DFT results

With r²SCAN, we obtain for zirconium nickel phosphide (Zr2NiP) (#11) an elongation of the equilibrium crystal shape of 1.02, a particle flatness (Wulff model) of 1.01, a weighted surface energy of the Wulff shape of 1.75 J/m2, a formation energy of a 5 nm nanoparticle of -0.836 eV/atom and a Wadell sphericity of the Wulff polyhedron of 0.89.

With r²SCAN, we obtain for Hf2CAs (#194) an elongation of the equilibrium crystal shape of 1.32, a particle flatness (Wulff model) of 1, a Wulff area ratio A_{hkl}/A_total for the dominant form of 46 %, a weighted surface energy of the Wulff shape of 1.70 J/m2, a formation energy of a 5 nm nanoparticle of -0.886 eV/atom and a Wadell sphericity of the Wulff polyhedron of 0.93.

Calculations on LiGeSbTe3 (#156) with r2SCAN+rVV10 yield an elongation of the equilibrium crystal shape of 1 and a particle flatness (Wulff model) of 1.02.

With r²SCAN, we obtain for barium bismuth oxide (Ba11Bi9O30) (#2) an elongation of the equilibrium crystal shape of 1.07, a particle flatness (Wulff model) of 1.034, a Wulff area ratio A_{hkl}/A_total for the dominant form of 17 %, a weighted surface energy of the Wulff shape of 0.70 J/m2, a formation energy of a 5 nm nanoparticle of -1.945 eV/atom and a Wadell sphericity of the Wulff polyhedron of 0.94.

Calculations on scandium hafnium nitride (Sc2HfN3) (#71) with r²SCAN yield an elongation of the equilibrium crystal shape of 1, a particle flatness (Wulff model) of 1, a weighted surface energy of the Wulff shape of 1.53 J/m2, a formation energy of a 5 nm nanoparticle of -2.004 eV/atom and a Wadell sphericity of the Wulff polyhedron of 0.81.

Calculations on barium gallium selenide (BaGa2Se4) (#66) with r2SCAN+rVV10 yield an elongation of the equilibrium crystal shape of 1.67, a particle flatness (Wulff model) of 1.04, a Wulff area ratio A_{hkl}/A_total for the dominant form of 46 %, a weighted surface energy of the Wulff shape of 0.45 J/m2, a formation energy of a 5 nm nanoparticle of -1.165 eV/atom and a Wadell sphericity of the Wulff polyhedron of 0.89.

With r²SCAN, we obtain for α-BaAlF5 an elongation of the equilibrium crystal shape of 1.09, a particle flatness (Wulff model) of 1.05, a Wulff area ratio A_{hkl}/A_total for the dominant form of 58 %, a weighted surface energy of the Wulff shape of 0.424 J/m2, a formation energy of a 5 nm nanoparticle of -4.017 eV/atom and a Wadell sphericity of the Wulff polyhedron of 0.83.

Calculations on Sc11Mg9Ni4 intermetallic (#65) with r²SCAN yield an elongation of the equilibrium crystal shape of 1.16, a particle flatness (Wulff model) of 1.023, a Wulff area ratio A_{hkl}/A_total for the dominant form of 20 %, a weighted surface energy of the Wulff shape of 1.15 J/m2, a formation energy of a 5 nm nanoparticle of -0.002 eV/atom and a Wadell sphericity of the Wulff polyhedron of 0.95.

With r2SCAN+rVV10, we obtain for Cu2GaBSe4 (#82) an elongation of the equilibrium crystal shape of 1.17, a particle flatness (Wulff model) of 1, a Wulff area ratio A_{hkl}/A_total for the dominant form of 40 %, a weighted surface energy of the Wulff shape of 0.559 J/m2, a formation energy of a 5 nm nanoparticle of -0.280 eV/atom and a Wadell sphericity of the Wulff polyhedron of 0.93.

Calculations on lanthanum magnesium antimonide (La2MgSb4) (#115) with r2SCAN+rVV10 (remark: with most of the surface rearranged) yield an elongation of the equilibrium crystal shape of 1.11, a particle flatness (Wulff model) of 1, a Wulff area ratio A_{hkl}/A_total for the dominant form of 23 %, a weighted surface energy of the Wulff shape of 0.86 J/m2, a formation energy of a 5 nm nanoparticle of -0.786 eV/atom and a Wadell sphericity of the Wulff polyhedron of 0.97.

Calculations on Sm2Cu2Cd (P4/mbm) with r2SCAN+rVV10 yield an elongation of the equilibrium crystal shape of 1, a particle flatness (Wulff model) of 1.06, a Wulff area ratio A_{hkl}/A_total for the dominant form of 36 %, a weighted surface energy of the Wulff shape of 1.29 J/m2, a Wadell sphericity of the Wulff polyhedron of 0.96 and an area fraction of {001} facets in the Wulff shape of 4 %.

Calculations on bismuth telluride (Bi3Te4) (#166) with r2SCAN+rVV10 yield an elongation of the equilibrium crystal shape of 1, a particle flatness (Wulff model) of 2.09, a Wulff area ratio A_{hkl}/A_total for the dominant form of 38 %, a weighted surface energy of the Wulff shape of 0.282 J/m2, a formation energy of a 5 nm nanoparticle of -0.104 eV/atom and a Wadell sphericity of the Wulff polyhedron of 0.86.

With r2SCAN+rVV10, we obtain for Cd2TeS (#115) an elongation of the equilibrium crystal shape of 1, a particle flatness (Wulff model) of 1.02, a Wulff area ratio A_{hkl}/A_total for the dominant form of 66 %, a weighted surface energy of the Wulff shape of 0.413 J/m2, a formation energy of a 5 nm nanoparticle of -0.513 eV/atom and a Wadell sphericity of the Wulff polyhedron of 0.92.

Calculations on copper cadmium oxide (Cu2CdO4) (#88) with r2SCAN+U yield an elongation of the equilibrium crystal shape of 1.16, a particle flatness (Wulff model) of 1, a Wulff area ratio A_{hkl}/A_total for the dominant form of 32 %, a weighted surface energy of the Wulff shape of 1.38 J/m2, a formation energy of a 5 nm nanoparticle of -0.731 eV/atom and an area fraction of {001} facets in the Wulff shape of 4.6 %.

Calculations on LaCoAl4 (Pmma) with r²SCAN yield an elongation of the equilibrium crystal shape of 1.03, a particle flatness (Wulff model) of 1.18, a Wulff area ratio A_{hkl}/A_total for the dominant form of 36 %, a weighted surface energy of the Wulff shape of 1.405 J/m2, a formation energy of a 5 nm nanoparticle of -0.302 eV/atom and a Wadell sphericity of the Wulff polyhedron of 0.95.

With r²SCAN, we obtain for cobalt aluminum boride (Co3Al2B2) (#65) an elongation of the equilibrium crystal shape of 1.09, a particle flatness (Wulff model) of 1.1, a Wulff area ratio A_{hkl}/A_total for the dominant form of 48 %, a weighted surface energy of the Wulff shape of 1.853 J/m2, a formation energy of a 5 nm nanoparticle of -0.197 eV/atom and a Wadell sphericity of the Wulff polyhedron of 0.92.

Calculations on yttrium cobalt germanide (Y2Co3Ge5) (#72) with r²SCAN yield an elongation of the equilibrium crystal shape of 1.17, a particle flatness (Wulff model) of 1.05, a Wulff area ratio A_{hkl}/A_total for the dominant form of 29 %, a weighted surface energy of the Wulff shape of 1.291 J/m2, a formation energy of a 5 nm nanoparticle of -0.365 eV/atom and a Wadell sphericity of the Wulff polyhedron of 0.94.

Calculations on barium platinum oxide (Ba3PtO4) (#139) with r2SCAN+rVV10 yield an elongation of the equilibrium crystal shape of 1, a particle flatness (Wulff model) of 1.257, a Wulff area ratio A_{hkl}/A_total for the dominant form of 42 %, a weighted surface energy of the Wulff shape of 1.02 J/m2, a formation energy of a 5 nm nanoparticle of -2.206 eV/atom and a Wadell sphericity of the Wulff polyhedron of 0.95.

Calculations on Bi2In3O8 (C2/m) with r²SCAN yield an elongation of the equilibrium crystal shape of 1.04, a particle flatness (Wulff model) of 2.84, a Wulff area ratio A_{hkl}/A_total for the dominant form of 58 %, a weighted surface energy of the Wulff shape of 0.465 J/m2 and a formation energy of a 5 nm nanoparticle of -1.404 eV/atom.

With r2SCAN+rVV10, we obtain for Cu2CdGeTe4 (#121) an elongation of the equilibrium crystal shape of 1, a particle flatness (Wulff model) of 1.14, a weighted surface energy of the Wulff shape of 0.51 J/m2, a formation energy of a 5 nm nanoparticle of -0.086 eV/atom, a Wadell sphericity of the Wulff polyhedron of 0.95 and an area fraction of {001} facets in the Wulff shape of 13 %.

With r²SCAN, we obtain for rubidium niobium sulfide (RbNb6S8) (#147) an elongation of the equilibrium crystal shape of 1.05, a particle flatness (Wulff model) of 1, a Wulff area ratio A_{hkl}/A_total for the dominant form of 30 %, a weighted surface energy of the Wulff shape of 0.996 J/m2, a formation energy of a 5 nm nanoparticle of -1.217 eV/atom and a Wadell sphericity of the Wulff polyhedron of 0.96.

With rev-vdW-DF2, we obtain for Nb3Te2 (I4/mmm) an elongation of the equilibrium crystal shape of 1, a particle flatness (Wulff model) of 4, a Wulff area ratio A_{hkl}/A_total for the dominant form of 66 %, a weighted surface energy of the Wulff shape of 0.50 J/m2, a formation energy of a 5 nm nanoparticle of -0.215 eV/atom and a Wadell sphericity of the Wulff polyhedron of 0.69.

With r²SCAN, we obtain for scheelite LuVO4 an elongation of the equilibrium crystal shape of 1, a particle flatness (Wulff model) of 1.2, a Wulff area ratio A_{hkl}/A_total for the dominant form of 23 %, a weighted surface energy of the Wulff shape of 1.03 J/m2, a formation energy of a 5 nm nanoparticle of -3.135 eV/atom and a Wadell sphericity of the Wulff polyhedron of 0.95.

With r²SCAN, we obtain for Y2Ir3Al5 intermetallic (#72) an elongation of the equilibrium crystal shape of 1.01, a particle flatness (Wulff model) of 1.07, a Wulff area ratio A_{hkl}/A_total for the dominant form of 20 %, a weighted surface energy of the Wulff shape of 1.699 J/m2, a formation energy of a 5 nm nanoparticle of -0.707 eV/atom and a Wadell sphericity of the Wulff polyhedron of 0.97.

Calculations on ThCo2Ni3 intermetallic (#65) with r²SCAN yield an elongation of the equilibrium crystal shape of 1.093, a particle flatness (Wulff model) of 1.01, a Wulff area ratio A_{hkl}/A_total for the dominant form of 22 %, a weighted surface energy of the Wulff shape of 2.06 J/m2, a formation energy of a 5 nm nanoparticle of -0.016 eV/atom and a Wadell sphericity of the Wulff polyhedron of 0.97.

With r²SCAN, we obtain for Ca2Cu7Al3 intermetallic (#10) an elongation of the equilibrium crystal shape of 1.18, a particle flatness (Wulff model) of 1.02, a Wulff area ratio A_{hkl}/A_total for the dominant form of 13 %, a weighted surface energy of the Wulff shape of 1.324 J/m2, a formation energy of a 5 nm nanoparticle of -0.095 eV/atom and a Wadell sphericity of the Wulff polyhedron of 0.96.

With r2SCAN+rVV10, we obtain for zirconium molybdenum nitride (ZrMoN) (#129) an elongation of the equilibrium crystal shape of 1, a particle flatness (Wulff model) of 1.33, a Wulff area ratio A_{hkl}/A_total for the dominant form of 51 %, a weighted surface energy of the Wulff shape of 2.199 J/m2, a formation energy of a 5 nm nanoparticle of -1.059 eV/atom and a Wadell sphericity of the Wulff polyhedron of 0.82.

Calculations on zirconium cobalt arsenide (Zr6CoAs2) (#189) with r²SCAN yield an elongation of the equilibrium crystal shape of 1.11, a particle flatness (Wulff model) of 1, a Wulff area ratio A_{hkl}/A_total for the dominant form of 43 %, a weighted surface energy of the Wulff shape of 1.71 J/m2, a formation energy of a 5 nm nanoparticle of -0.522 eV/atom and a Wadell sphericity of the Wulff polyhedron of 0.96.

With r2SCAN+rVV10, we obtain for Ba2GeTe2S2 (#11) an elongation of the equilibrium crystal shape of 1.05, a particle flatness (Wulff model) of 1.208, a Wulff area ratio A_{hkl}/A_total for the dominant form of 37 %, a weighted surface energy of the Wulff shape of 0.40 J/m2, a formation energy of a 5 nm nanoparticle of -1.419 eV/atom and a Wadell sphericity of the Wulff polyhedron of 0.88.

Calculations on copper nickel oxide (Cu2NiO2) (#15) with r²SCAN yield an elongation of the equilibrium crystal shape of 1.08, a particle flatness (Wulff model) of 1.02, a Wulff area ratio A_{hkl}/A_total for the dominant form of 25 %, a weighted surface energy of the Wulff shape of 0.849 J/m2, a formation energy of a 5 nm nanoparticle of -0.535 eV/atom and a Wadell sphericity of the Wulff polyhedron of 0.94.

Calculations on iron iridium silicide (Fe5IrSi2) (#115) with r²SCAN yield an elongation of the equilibrium crystal shape of 1.026, a particle flatness (Wulff model) of 1, a Wulff area ratio A_{hkl}/A_total for the dominant form of 29 %, a weighted surface energy of the Wulff shape of 2.16 J/m2, a formation energy of a 5 nm nanoparticle of -0.100 eV/atom and a Wadell sphericity of the Wulff polyhedron of 0.95.

With r²SCAN, we obtain for zinc molybdenum nitride (ZnMoN2) (#186) an elongation of the equilibrium crystal shape of 1, a particle flatness (Wulff model) of 1.04 and a Wadell sphericity of the Wulff polyhedron of 0.97.